formula	symmetry	case	method	remark	defect formation energy [eV]
Ca2PtAu	Amm2	neutral Ca-on-Au antisite, 24-atom cell, from the pure elements	GAM	doubtful: it includes the strain energy of another functional's geometry	2.52
Pd8Au	I4/mmm	neutral Au-on-Pd antisite (next to 2 Au and 10 Pd), 27-atom cell, Au-rich	r2SCAN+SOC	doubtful: it includes the strain energy of another functional's geometry	-0.25
TaTi3C4	Pm-3m	neutral C interstitial, 32-atom cell, from the pure elements	GGA-PBEsol	doubtful	3.71
Nb₃WVC₅	R3m, No. 160	neutral Nb-site vacancy (site 2 of 3), 40-atom simulation cell, with respect to the elemental phases	r²SCAN	doubtful	4.10
Ag₇Cu₂	C2/m, No. 12	neutral Ag-site vacancy (site 4 of 4), supercell of 27 atoms, under copper-rich conditions	OFR2	doubtful: it includes the strain energy of another functional's geometry	1.15
BaLa₅S₈	I4̄, No. 82	neutral antisite Ba on the La sublattice (site 1 of 2), 28-atom simulation cell, with respect to the elemental phases	DFT-LDA	doubtful: it includes the strain energy of another functional's geometry	-0.24
YGa₅Al	P4/mmm, No. 123	neutral Ga interstitial, 28-atom simulation cell, with respect to the elemental phases	MS-PBEl	doubtful: it includes the strain energy of another functional's geometry	-0.36
HfNi₆Si₄	P6̄m2, No. 187	neutral Ni-site vacancy (12-fold site), 33-atom simulation cell, with respect to the elemental phases	MACE-MPA-0 (machine-learned potential)	-	1.51
Ru₆IrAg	P4/mmm, No. 123	neutral interstitial O, 32-atom simulation cell, with respect to the elemental phases	GGA-PBEsol	-	-0.02
BaPdGa	P63/mmc	neutral Ba vacancy, 24-atom cell, from the pure elements	optB88-vdW	doubtful: it includes the strain energy of another functional's geometry	2.96
Pd₆SnSb₂	P6̄2m, No. 189	neutral antisite Sb on the Pd sublattice (12-fold site), 27-atom simulation cell, with respect to the elemental phases	r2SCAN+SOC	doubtful: it includes the strain energy of another functional's geometry	2.89
Sn₂Si₄C₃Ge₃	P1, No. 1	neutral antisite Si on the Sn sublattice (next to 1 C), 24-atom simulation cell, with respect to the elemental phases	r2SCAN+SOC	doubtful: it includes the strain energy of another functional's geometry	-0.93
ordered Cd₀.₇₅Hg₀.₂₅Te	Pmm2, No. 25	neutral antisite Cd on the Hg sublattice, 32-atom simulation cell, with respect to the elemental phases	PBEsol+D3	-	-0.38
Ba₅AuAg₄	P4/mmm, No. 123	neutral antisite Ba on the Au sublattice, 40-atom simulation cell, with respect to the elemental phases	GGA-PBEsol	-	2.09
TiSiC₂	P4̄m2, No. 115	neutral interstitial Li, 32-atom simulation cell, with respect to the elemental phases	MACE-MPA-0+D3(BJ) (machine-learned potential)	-	-0.88
Mg2CdZn5O8	P3m1	neutral Zn vacancy (site 2 of 5), 64-atom cell, from the pure elements	HSE	doubtful: it includes the strain energy of another functional's geometry	6.81
Ca₂Au₃InAl₄	P4̄m2, No. 115	neutral Au-site vacancy (4-fold site), 30-atom simulation cell, with respect to the elemental phases	r²SCAN	-	1.84
MgY₃Pd₂CuAl₂	Amm2, No. 38	neutral antisite Mg on the Al sublattice, 36-atom simulation cell, with respect to the elemental phases	GGA-PBEsol	-	0.70
Ca2Au8Sn	P-1	neutral Ca interstitial, 33-atom cell, from the pure elements	r²SCAN	doubtful: it includes the strain energy of another functional's geometry	-0.22
ordered In₀.₅Al₀.₅P₀.₂₅Sb₀.₇₅	Pm, No. 6	neutral Sb-site vacancy (site 1 of 3), 32-atom simulation cell, with respect to the elemental phases	PET-OMat-S (machine-learned potential)	-	1.21
Ti₅Co₆Cu	C2/m, No. 12	neutral Co-site vacancy (14-fold site), 24-atom simulation cell, with respect to the elemental phases	PET-OMat-S (machine-learned potential)	-	1.14
SrIn₂N₂	P6₃/mmc, No. 194	neutral In-site vacancy, 40-atom simulation cell, with respect to the elemental phases	r²SCAN	-	4.49
Sc4Pd2CuGa	R-3m	neutral Pd-on-Sc antisite (8-fold site), 32-atom cell, from the pure elements	HSE	doubtful: it includes the strain energy of another functional's geometry	0.29
CaMg₄Rh	Pmma, No. 51	neutral antisite Mg on the Ca sublattice, 24-atom simulation cell, with respect to the elemental phases	r²SCAN	-	0.77